First-principles data

| formula | case | functional | remark | activation enthalpy at 298 K (from separated reactants, singlet path) [kJ/mol] |
|---|---|---|---|---|
| the gas-phase reaction MoH2Cp2 + Si(NH2)4 → MoH(NHSi(NH2)3)Cp2 + H2 | second reactant: a molecular model of an amino group; surface modeled: silicon nitride | ωB97M-V//ωB97X-D3(BJ) | not checked against measurements | 283.2 |
| gas-phase formation of Hf(CH3O)2I2 and HI from Hf(CH3O)I3 and CH3OH by protonolysis | - | PW6B95-D3(BJ)//ωB97X-D3(BJ) | the same calculation in ωB97M-V missed its lab check on activation energies | 7.3 |